DFT results

| compound | case | functional | remark | transition-state energy relative to the adsorbed reactant [eV] | apparent activation energy relative to the gas-phase reactant [eV] |
|---|---|---|---|---|---|
| reaction Ru(cymene)(chd)* → Ru(cyclo[CH2CHCHCHCHCH])(cymene)* + H* on Ru(10-15) | chd: 1,3-cyclohexadiene, cymene: p-cymene | r2SCAN+rVV10//rev-vdW-DF2 | the same calculation in rev-vdW-DF2 missed its lab check | 0.05 | -6.35 |